{"formula": "LaMgRh4", "sg": "F-43m", "xc": "r2SCAN meta-GGA", "real part of the dielectric constant at a wavelength of 633 nm": -9.3, "Im(ε) at 633 nm": 20}
{"formula": "Cs2ScGaTe4", "sg": "Fddd", "xc": "r2SCAN+rVV10", "ΔHf [eV atom⁻¹]": -1.1}